{"formula": "EuPSe3", "sg": "P21/c", "xc": "r²SCAN+rVV10", "formation energy [eV/atom]": -1.11}
{"formula": "Ga1 Sn2 Y2", "sg": "C2/m", "xc": "r²SCAN", "formation energy [eV/atom]": -0.68}
{"formula": "Ru4 Sc11", "sg": "Fm3̄m", "xc": "r²SCAN", "formation energy [eV/atom]": -0.41}
{"formula": "Cs1 Gd2 O4 Rb1", "sg": "P6̄m2", "xc": "r²SCAN", "formation energy [eV/atom]": -2.84}
{"formula": "NaTlPuCl6", "sg": "P-31c", "xc": "r²SCAN+rVV10", "formation energy [eV/atom]": -1.94}
{"formula": "RaVSe3", "sg": "Cmc21", "xc": "r²SCAN+rVV10", "formation energy [eV/atom]": -1.47}
{"formula": "Rh2Ti4S9", "sg": "P-3c1", "xc": "r²SCAN", "formation energy [eV/atom]": -1.24}
{"formula": "Er1 P2 Se6 Tl1", "sg": "P2₁", "xc": "r²SCAN+rVV10", "formation energy [eV/atom]": -0.75}
{"formula": "hexagonal SrCoO₃", "xc": "r²SCAN+U", "formation energy [eV/atom]": -1.93}
{"formula": "Ag2 O4 Sc1", "sg": "C2/c", "xc": "r²SCAN", "formation energy [eV/atom]": -1.38}
{"formula": "Ba2 S5 Sn2", "sg": "C2/m", "xc": "r²SCAN+rVV10", "formation energy [eV/atom]": -1.33}
{"formula": "Br4 I2 Np1 Rb2", "sg": "C2/m", "xc": "r²SCAN+rVV10", "formation energy [eV/atom]": -1.71}
{"formula": "C₁₂H₁₅N₃O₄", "sg": "P1", "xc": "r²SCAN+rVV10", "formation energy [eV/atom]": -0.25}
{"formula": "Au1 Ge1 Pd5", "sg": "P4/mmm", "xc": "r²SCAN", "formation energy [eV/atom]": -0.28}
{"formula": "Co6 La12 Ni1", "sg": "Im3̄", "xc": "r²SCAN", "formation energy [eV/atom]": 0.04}
{"formula": "C1 N2 O2 Tm2", "sg": "P3̄m1", "xc": "r²SCAN", "formation energy [eV/atom]": -2.48}